Compound; Space group; Case; Method; Thermoelectric power (TEP) at 600 K with doping of 1e+18 per cubic centimetre [uV/K]; Thermoelectric power (TEP) at 600 K with doping of 1e+19 per cubic centimetre [uV/K]; Thermoelectric power (TEP) at 600 K with doping of 1e+20 per cubic centimetre [uV/K]
Sc2Te3; C2/m, no. 12; holes in the valence band; HSE06+SOC; 55; 212; 102